First-principles data

Formula & System & Method & Remark & Result \\
\hline
amorphous SiO$_{2}$ with 4.1×10¹⁴ OH/cm² & reaction O-H* + Ru(EtCp)(dmpd) → O-Ru(dmpd)* + EtCpH (Ru(EtCp)(dmpd) = (2,4-dimethylpentadienyl)(ethylcyclopentadienyl)ruthenium), surface cell area 1.45 nm² & ωB97M-V//r2SCAN+rVV10 & not checked against measurements; one patch of a glass that a learned potential made; the slab has a lower form & reaction energy to the adsorbed products, relative to the separated reactants -0.09 eV; energy of the separated products relative to the separated reactants 1.26 eV; desorption energy of the gaseous by-product 1.34 eV \\
the reaction Al(CH3)(Cp)* → Al(CH3)* + (Cp)* on Al-terminated θ-CuAl2(001) & - & RPBE//rev-vdW-DF2 & this method puts whole depositions too far uphill; a bond is so stretched that an adsorbate may be little more than its pieces & energy change of the surface reaction, each species adsorbed on its own -0.34 eV \\